Computed values

At the PBE level, trigonal Cd2BaCSe (space group P3m1, No. 156) (biaxially strained by -1% in the ordered crystal's own (0001) plane) shows a unit-cell edge length a of 4.233 Å and a c-axis lattice parameter of 7.784 Å.

According to PW91, a neutral Zn vacancy in orthorhombic ZnSiH6 (space group Imma, No. 74) (32 atoms per supercell) has a theoretical largest eigenvalue gap in the neighborhood of the Fermi level of 1.400 eV and a theoretical ε(lowest unoccupied) − ε(highest occupied) of 0.000 eV.

At the LDA level, Ta5Sb2As2 (space group C2/m) shows a density of states within about 0.4 eV of the Fermi energy of 0.373 states/eV per atom.

At the r2SCAN level, the (010) surface of RuPdGe2 (space group Pmn21) (11.6 Å film) shows a surface energy σ of 2.1 J m-2.